Simulation summary

We ran r2SCAN's bands fitted to HSE06's (with spin-orbit coupling) on SnTe (tin(II) telluride) (Pnma) (temperature: 600, bands: hse06, carriers: electrons, doping: 19) and found that its band-gap energy of the bands employed, from HSE06 with spin-orbit coupling (SOC) is 0.37 eV. We ran r2SCAN's bands fitted to HSE06's (with spin-orbit coupling) on Ba3(AsO4)2 (barium arsenate) (R-3m) (temperature: 900, bands: hse06, carriers: electrons, doping: 19) and found that its band-gap energy of the bands employed, from HSE06 with spin-orbit coupling (SOC) is 6.27 eV. When SrPt2As2 (P2_1/c) (temperature: 600, bands: hse06, carriers: electrons, doping: 19) is calculated with r2SCAN's bands fitted to HSE06's (with spin-orbit coupling), the band-gap energy of the bands employed, from HSE06 with spin-orbit coupling (SOC) is 0.69 eV. When Ca6PbN2Se (Fm-3m) (temperature: 600, bands: hse06, carriers: holes, doping: 19) is calculated with r2SCAN's bands fitted to HSE06's (with spin-orbit coupling), the band-gap energy of the bands employed, from HSE06 with spin-orbit coupling (SOC) is 0.63 eV. When BaB2Se6 (Cmce) (temperature: 300, bands: hse06, carriers: holes, doping: 19) is calculated with r2SCAN's bands fitted to HSE06's (with spin-orbit coupling), the band-gap energy of the bands employed, from HSE06 with spin-orbit coupling (SOC) is 2.62 eV. When TlCuHfTe3 (P2_1/m) (temperature: 600, bands: hse06, carriers: electrons, doping: 19) is calculated with r2SCAN's bands fitted to HSE06's (with spin-orbit coupling), the band-gap energy of the bands employed, from HSE06 with spin-orbit coupling (SOC) is 0.50 eV. When PbCu2O2 (C2/c) (temperature: 900, bands: hse06, carriers: electrons, doping: 19) is calculated with r2SCAN's bands fitted to HSE06's (with spin-orbit coupling), the band-gap energy of the bands employed, from HSE06 with spin-orbit coupling (SOC) is 1.57 eV. We ran r2SCAN's bands fitted to HSE06's (with spin-orbit coupling) on NaAgSb2 (Pna2_1) (temperature: 900, bands: hse06, carriers: electrons, doping: 19) and found that its band-gap energy of the bands employed, from HSE06 with spin-orbit coupling (SOC) is 0.84 eV. When Sc5Pt2Au3Sn3Sb2 (Imm2) (temperature: 300, bands: hse06, carriers: holes, doping: 19) is calculated with r2SCAN's bands fitted to HSE06's (with spin-orbit coupling), the band-gap energy of the bands employed, from HSE06 with spin-orbit coupling (SOC) is 0.37 eV. When ordered Mg0.25Cd0.25Zn0.5Sb (P2_1) (temperature: 900, bands: hse06, carriers: holes, doping: 19) is calculated with r2SCAN's bands fitted to HSE06's (with spin-orbit coupling), the band-gap energy of the bands employed, from HSE06 with spin-orbit coupling (SOC) is 0.67 eV. When Cs2KSb (P63/mmc) (temperature: 600, bands: hse06, carriers: holes, doping: 19) is calculated with r2SCAN's bands fitted to HSE06's (with spin-orbit coupling), the band-gap energy of the bands employed, from HSE06 with spin-orbit coupling (SOC) is 0.87 eV. When 2H-LiTaSe2 (P6_3/mmc) (temperature: 300, bands: hse06, carriers: holes, doping: 19) is calculated with r2SCAN's bands fitted to HSE06's (with spin-orbit coupling), the band-gap energy of the bands employed, from HSE06 with spin-orbit coupling (SOC) is 1.09 eV. We ran r2SCAN's bands fitted to HSE06's (with spin-orbit coupling) on Ru2ZnGa4Ge (P4_2/m) (temperature: 600, bands: hse06, carriers: holes, doping: 19) and found that its band-gap energy of the bands employed, from HSE06 with spin-orbit coupling (SOC) is 0.67 eV. We ran r2SCAN's bands fitted to HSE06's (with spin-orbit coupling) on BiCdI2 (P-3m1) (temperature: 600, bands: hse06, carriers: electrons, doping: 19) and found that its band-gap energy of the bands employed, from HSE06 with spin-orbit coupling (SOC) is 0.11 eV. When LiNbTcBi (F-43m) (temperature: 300, bands: hse06, carriers: holes, doping: 19) is calculated with r2SCAN's bands fitted to HSE06's (with spin-orbit coupling), the band-gap energy of the bands employed, from HSE06 with spin-orbit coupling (SOC) is 0.52 eV. When MgTe (magnesium telluride) (P6_3/mmc) (temperature: 900, bands: hse06, carriers: electrons, doping: 19) is calculated with r2SCAN's bands fitted to HSE06's (with spin-orbit coupling), the band-gap energy of the bands employed, from HSE06 with spin-orbit coupling (SOC) is 1.27 eV. We ran r2SCAN's bands fitted to HSE06's (with spin-orbit coupling) on Zn2AuInTe4 (I-4) (temperature: 600, bands: hse06, carriers: holes, doping: 19) and found that its band-gap energy of the bands employed, from HSE06 with spin-orbit coupling (SOC) is 0.77 eV. When CdAlBiTe (R3m) (temperature: 600, bands: hse06, carriers: holes, doping: 19) is calculated with r2SCAN's bands fitted to HSE06's (with spin-orbit coupling), the band-gap energy of the bands employed, from HSE06 with spin-orbit coupling (SOC) is 0.08 eV. When Te4S (C2) (temperature: 300, bands: hse06, carriers: electrons, doping: 19) is calculated with r2SCAN's bands fitted to HSE06's (with spin-orbit coupling), the band-gap energy of the bands employed, from HSE06 with spin-orbit coupling (SOC) is 0.79 eV. When FeAsP (Pmn21) (temperature: 900, bands: hse06, carriers: holes, doping: 19) is calculated with r2SCAN's bands fitted to HSE06's (with spin-orbit coupling), the band-gap energy of the bands employed, from HSE06 with spin-orbit coupling (SOC) is 1.37 eV. We ran r2SCAN's bands fitted to HSE06's (with spin-orbit coupling) on chalcopyrite MgSnSb2 (temperature: 900, bands: hse06, carriers: holes, doping: 19) and found that its band-gap energy of the bands employed, from HSE06 with spin-orbit coupling (SOC) is 0.79 eV. When Cu2CdSiTeSe3 (Cm) is calculated with r2SCAN's bands fitted to HSE06's (with spin-orbit coupling), the band-gap energy of the bands employed, from HSE06 with spin-orbit coupling (SOC) is 1.28 eV. When delafossite CuRhO2 (R-3m) (temperature: 600, bands: hse06, carriers: holes, doping: 19) is calculated with r2SCAN's bands fitted to HSE06's (with spin-orbit coupling), the band-gap energy of the bands employed, from HSE06 with spin-orbit coupling (SOC) is 2.29 eV. When TiPtSi (F-43m) (temperature: 300, bands: hse06, carriers: holes, doping: 19) is calculated with r2SCAN's bands fitted to HSE06's (with spin-orbit coupling), the band-gap energy of the bands employed, from HSE06 with spin-orbit coupling (SOC) is 1.55 eV. We ran r2SCAN's bands fitted to HSE06's (with spin-orbit coupling) on TlRh5S8 (C2/m) (temperature: 600, bands: hse06, carriers: holes, doping: 19) and found that its band-gap energy of the bands employed, from HSE06 with spin-orbit coupling (SOC) is 1.11 eV. We ran r2SCAN's bands fitted to HSE06's (with spin-orbit coupling) on ordered In0.5Al0.5P (I-42d) (temperature: 300, bands: hse06, carriers: electrons, doping: 19) and found that its band-gap energy of the bands employed, from HSE06 with spin-orbit coupling (SOC) is 2.32 eV. We ran r2SCAN's bands fitted to HSE06's (with spin-orbit coupling) on Si2Te3 (C2/c) and found that its band-gap energy of the bands employed, from HSE06 with spin-orbit coupling (SOC) is 2.34 eV. We ran r2SCAN's bands fitted to HSE06's (with spin-orbit coupling) on Tl3AsS3 (R3m) (temperature: 600, bands: hse06, carriers: electrons, doping: 19) and found that its band-gap energy of the bands employed, from HSE06 with spin-orbit coupling (SOC) is 1.44 eV. We ran r2SCAN's bands fitted to HSE06's (with spin-orbit coupling) on ordered SnSe0.5S0.5 (Pmc2_1) (temperature: 900, bands: hse06, carriers: electrons, doping: 19) and found that its band-gap energy of the bands employed, from HSE06 with spin-orbit coupling (SOC) is 0.85 eV. When ZnAs2 (zinc diarsenide) (P4_12_12) (temperature: 600, bands: hse06, carriers: electrons, doping: 19) is calculated with r2SCAN's bands fitted to HSE06's (with spin-orbit coupling), the band-gap energy of the bands employed, from HSE06 with spin-orbit coupling (SOC) is 1.71 eV. We ran r2SCAN's bands fitted to HSE06's (with spin-orbit coupling) on RbGe3As3 (Pnma) (temperature: 300, bands: hse06, carriers: holes, doping: 19) and found that its band-gap energy of the bands employed, from HSE06 with spin-orbit coupling (SOC) is 1.76 eV. We ran r2SCAN's bands fitted to HSE06's (with spin-orbit coupling) on AcAs (Fm-3m) (temperature: 300, bands: hse06, carriers: holes, doping: 19) and found that its band-gap energy of the bands employed, from HSE06 with spin-orbit coupling (SOC) is 0.26 eV.